ZrSiSe (zirconium silicon selenide) [#129], (0 0 1)-oriented surface, 16.7 Å film
functional: MACE-MPA-0 (machine-learned potential)
surface energy: 0.23 J/m²

CuPt-ordered In2AsSb [R3m], (11-20) surface, 6.8 Å film
functional: PBE
surface energy: 0.40 J/m²

CrTaO4 (chromium tantalate) [#65], (1 0 0)-oriented surface, 9.8 Å film
functional: PET-OMat-S (machine-learned potential)
surface energy: 2.00 J/m²

ilmenite-type zinc metastannate, (0001)-oriented surface, 19.1 Å film
functional: rigid-ion Morse (force field)
surface energy: 0.87 J/m²

Mg3Zn2O5 [C2/m], (100) surface, 4.3 Å film
functional: PBEsol
surface energy: 2.58 J/m²

TiS [P63/mmc], (10-10) surface, 11.0 Å film
functional: LDA
surface energy: 1.47 J/m²

PtNiSi2 [#99], (1 1 0)-oriented surface, 9.2 Å film
functional: PET-OMat-S (machine-learned potential)
surface energy: 0.70 J/m²

α-NaFeO2-type potassium bismuth sulfide, (11-20)-oriented surface, 10.2 Å film
functional: LDA
remark: doubtful: it includes the strain energy of another functional's geometry
surface energy: 0.59 J/m²

Ta2NbN3 [#44], (0 1 0)-oriented surface, 9.0 Å film
functional: PW91
remark: doubtful: it includes the strain energy of another functional's geometry
surface energy: 3.22 J/m²

CrMnTe2 [#164], (10-10)-oriented surface, 10.6 Å film
functional: PBEsol
surface energy: 0.61 J/m²

Cd2ZnS2Se [I-4m2], (100) surface, 4.1 Å film
functional: rev-vdW-DF2
remark: doubtful: it includes the strain energy of another functional's geometry
surface energy: 0.41 J/m²

rock-salt barium oxide, (0 0 1)-oriented surface, 14.0 Å film
functional: rigid-ion Morse (force field)
surface energy: 0.58 J/m²

Zn2Al5 [C2/m], (100) surface, 4.7 Å film
functional: SevenNet-0 (machine-learned potential)
surface energy: 0.72 J/m²

TiO2 (titanium dioxide) [#62], (0 1 0)-oriented surface, 5.7 Å film
functional: PET-OMAD-S (machine-learned potential)
surface energy: 0.30 J/m²
measured: TiO2 (rutile, P42/mnm): mean surface energy 2.2 J/m² (anhydrous surface)

MnFe6 [C2/m], (100) surface, 10.1 Å film
functional: MEAM (force field)
surface energy: 2.32 J/m²

m-zirconium dioxide, (0 1 0)-oriented surface, 10.5 Å film
functional: PBEsol
remark: doubtful: it includes the strain energy of another functional's geometry
surface energy: 2.39 J/m²
measured: ZrO2 (monoclinic, P21/c): mean surface energy 1.9 J/m² (surface enthalpy, derived from calorimetric data)

RhCuAl2 [#123], (1 1 0)-oriented surface, 6.3 Å film
functional: RPBE
remark: doubtful: it includes the strain energy of another functional's geometry
surface energy: 1.34 J/m²

NiPt [#166], (10-10)-oriented surface, 6.2 Å film
functional: MEAM (force field)
surface energy: 1.87 J/m²

Rh2Al9 [#14], (0 0 1)-oriented surface, 13.0 Å film
functional: PBEsol
surface energy: 1.76 J/m²

SrPtZnGa [#160], (11-20)-oriented surface, 8.7 Å film
functional: PET-OMat-S (machine-learned potential)
surface energy: 0.73 J/m²

Ta2VC3 [#139], (1 1 0)-oriented surface, 6.5 Å film
functional: PBEsol
surface energy: 1.71 J/m²

AlZr [P-6m2], (11-20) surface, 9.2 Å film
functional: PBE
surface energy: 1.25 J/m²

TaW [#65], (0 1 0)-oriented surface, 11.6 Å film
functional: r²SCAN
surface energy: 2.92 J/m²

ThOS (thorium oxysulfide) [#129], (1 0 0)-oriented surface, 7.9 Å film
functional: r²SCAN
surface energy: 1.11 J/m²